Formula & Space group & Case & Functional & Remark & Result \\
\hline
zinc-blende gallium(III) phosphide & F-43m, cubic & W on the Ga site (W_{Ga}), optimal growth conditions for doping, W at -0.43 eV and Ga at -0.64 eV on a chemical-potential scale where the pure elements are 0 & r²SCAN with HSE06 band edges & not checked against measurements & formation energy with Fermi level at valence band top (charge +3) 2.55 eV; formation energy with Fermi level at valence band top (charge +2) 2.01 eV; formation energy with Fermi level at valence band top (charge +1) 1.78 eV; formation energy with Fermi level at valence band top (charge 0) 2.82 eV; formation energy with Fermi level at valence band top (charge -1) 4.27 eV; formation energy with Fermi level at valence band top (charge -2) 6.70 eV \\
hydroxylated (1-102)-oriented α-Al2O3 slab with 4.1 singly coordinated and 4.1 bridging OH groups per nm² & - & surface O atom (bonded to 4 Al; 3.5 Å below the surface's top heavy atom; O-Al 1.83 to 2.13 Å; one of 5 alike) & HSE06 ΔSCF on r²SCAN+rVV10 geometries & - & core-level O 1s binding energy (from the vacuum level, calibrated to one measured line) 535.49 eV; core-level O 1s binding-energy shift (relative to the substrate's own line) -0.27 eV \\
reaction SiCl3(NSi2H6)(g) + e⁻ → SiCl3(g) + NSi2H6⁻(g) & - & - & ωB97M-V//ωB97X-D3(BJ) & not checked against measurements & thermochemical threshold energy at 0 K 2.04 eV \\
initially bare bixbyite In2O3(111), after replacing 10.1 O per nm² by S & - & reaction O(surface) + H2S(g) → S(surface) + H2O(g), 1.78 nm^2 surface supercell & r²SCAN+rVV10 & not checked against measurements; a rebuilt layer, which a real surface needn't reach & mean reaction energy (from zero up to this coverage) -0.58 eV; mean reaction energy (from 6.8 per nm² up to this coverage) -0.11 eV \\
V_O with 2 added F near the a-Al2O3/a-InGaZnO4 interface & - & a-Al2O3 side of interface 2, d = 2.0 Å & HISS & one site in one model; shallow levels aren't counted & stable charge across the gap of amorphous InGaZnO4 0.00 e \\
bare Co(0001) & - & tricarbonyl(trimethylenemethane)ruthenium adsorbed on a full inhibitor layer of acetic acid (bound by AcOH → C2H3O2* + ½ H2; 6.8 per nm²), less one molecule per cell,, 1.47 nm² cell, gas at 10 Pa & transition-state theory on r²SCAN+rVV10 & not checked against measurements; with estimated vibrations & log10 of the equilibrium fractional coverage by the intact molecule, ignoring reactions (250 °C) -9.6 \\
near-interfacial V_O in an amorphous Al2O3/In3GaZn2O8 bilayer, both layers amorphous & - & site with 3 In and 1 Zn neighbors in amorphous In3GaZn2O8, 5.4 Å away from interface 1 & hybrid DFT (HSE06) & one site in one model; one charge is only metastable; the glass itself may hold the carrier; a nearby site is lower; a lower state of another sort isn't counted; a charge may be bound only by the small cell; a lower structure may be missing; this method missed its lab check; includes rebonding & vertical level above valence band of amorphous In3GaZn2O8 (charge +1 to +2) 1.88 eV; relaxation energy after the vertical transition (charge +1 to +2) 0.57 eV; mass-weighted displacement ΔQ between the charge states (+2/+1) 8.4 amu^½ Å \\
antipolar orthorhombic (Pbca) Hf0.5Zr0.5O2 with Y on 6.25% of the cation sites and compensating vacancies on 1.56% of the O sites & - & clamped to the polar phase's (111) plane at -1% biaxial strain, in its own lowest orientation, one quasi-random Hf15Zr15Y2O63 cell & r²SCAN+rVV10 & - & effective coordination number of O 3.4; mean bond length of O 2.136 Å \\
amorphous InGaZnO4 of low density (4.75 g/cm³) & - & O atom (bonded to 2 In, 1 Ga and 1 Zn; to 1 In, 1 Ga and 2 Zn without the defect; 1.80 Å from the defect) at an O vacancy (charge 0; the missing O was bonded to 3 In and 1 Ga; nearest metals In at 2.0 Å, Ga at 2.0 Å, In at 2.2 Å, In at 2.5 Å and Zn at 3.5 Å) & DFT (r2SCAN) & not checked against measurements; a learned potential made the glass; with the core hole its sign may differ & initial-state O 1s binding-energy shift (relative to its element's mean in the defect-free film) 0.11 eV; initial-state O 1s binding-energy shift (relative to the same atom without the defect) -0.13 eV \\
CHCC on the Sc/Si-terminated ScSi(010) surface (c < a < b setting) & - & - & optB88-vdW//rev-vdW-DF2 & the same calculation in rev-vdW-DF2 missed its lab check; the program warned about an electronic state & formation energy (against CH4(g) and H2(g)) 4.11 eV \\
F⁻-assisted hydrolysis of the Si–N bond in the silicon nitride cluster model Si(NH2)3-NHSiH3 in aqueous solution & - & 1 M etchant, 3 more waters treated explicitly, associative channel & ωB97M-V/SMD//B3LYP-D4 & this method missed its lab check & Gibbs energy of the reactant complex relative to the separated reactants (25 °C) 22.9 kJ/mol; Gibbs energy of the first transition state relative to the separated reactants (Si-O forms and 2 H transfers, 25 °C) 89.0 kJ/mol; Gibbs energy of the first intermediate relative to the separated reactants (adduct, 25 °C) 19.6 kJ/mol; Gibbs energy of the second transition state relative to the separated reactants (H transfer, 25 °C) 57.5 kJ/mol; Gibbs energy of the second intermediate relative to the separated reactants (adduct, 25 °C) 55.5 kJ/mol; Gibbs energy of the third intermediate relative to the separated reactants (adduct, 25 °C) 46.5 kJ/mol \\
an isolated pair of neutral K and Ir atoms & - & lowest electronic state found, relative to the separate atoms & scalar-relativistic PBE0 & not checked against measurements & interaction energy (0.7 Å apart) 641.1 eV; interaction energy (0.8 Å apart) 378.9 eV; interaction energy (0.9 Å apart) 227.3 eV \\
amorphous SiO2 with 4.1 OH per nm² & - & C atom (in C16H41HfN4; bonded to 3 H and C; C-C 1.53 Å; one of 7 alike) of reacted Hf(NEt2)4 (turned into C16H41HfN4 (with H from the slab, on O)), coverage 0.34 per nm² & HSE06 ΔSCF on r²SCAN+rVV10 geometries & not checked against measurements; one small patch, and a learned potential made the glass; the surface is metastable, as it has a lower form; other products may be lower & core-level C 1s binding-energy shift (relative to C bonded to 3 H and C in gaseous Hf(NEt2)4) 0.26 eV \\
gas-phase dissociative ionization e⁻ + SiF4(thf) → SiF4 + THF⁺ + 2 e⁻ & - & thf: tetrahydrofuran & r²SCAN-D4//ωB97X-D3(BJ) & not checked against measurements & thermochemical threshold energy at 0 K 9.19 eV \\
activated complex in the gas-phase protolytic reaction between IrF6 and HI that yields IrF5I and HF & - & quartet path, step 2 of 2 & ωB97X-D3(BJ) & - & Ir-F distance (bond that the reaction breaks) 2.49 Å; Ir-F Mayer bond order (bond that the reaction breaks) 0.19; H-I distance (bond that the reaction breaks) 4.03 Å; H-I Mayer bond order (bond that the reaction breaks) 0.00; Ir-I distance (bond that the reaction forms) 3.34 Å; Ir-I Mayer bond order (bond that the reaction forms) 0.23 \\
Ru(CH2CHCH2)2 + SiH2Cl2 → RuH(CH2CHCH2)2(SiHCl2) (gas phase, oxidative addition) & - & - & transition-state theory with Eckart tunneling on PBE0-D3(BJ)//ωB97X-D3(BJ) & the same calculation in ωB97M-V missed its lab check on rates; in ωB97M-V at 300 °C it's limited by collisions, so only an upper bound; overstated, as the saddle lies below the reactants; may be far slower at low pressure & log10 of the rate constant in cm³ molecule⁻¹ s⁻¹ (100 °C, high-pressure limit) -9.6; log10 of the rate constant in cm³ molecule⁻¹ s⁻¹ (200 °C, high-pressure limit) -9.5; log10 of the rate constant in cm³ molecule⁻¹ s⁻¹ (300 °C, high-pressure limit) -9.5; log10 of the rate constant in cm³ molecule⁻¹ s⁻¹ (400 °C, high-pressure limit) -9.4 \\